## Ba2CuO3, (001)-oriented film, about 13 Å thick (on the ordered crystal's own axes), with Sr for the outermost Ba
GGA-PBEsol results
average nearest-neighbor distance ⟨d_NN⟩: 2.154 Å
distance between the outermost atomic planes: 10.23 Å
separation between a replacement atom and the closest atom in the rest of the thin film: 2.534 Å